α-Dy2S3 | DFT-r2SCAN | formation energy: -2.4 eV/atom
Pd7Se4 [P2_12_12, #18] | DFT-r2SCAN | density: 9.11 g/cm³ | energy above competing phases: -6 meV/atom | cohesive energy: 3.83 eV/atom | states at Fermi level: 0.44 per eV per atom; vs expt.: density = 9.39 g/cm³ (annealed at 405 C)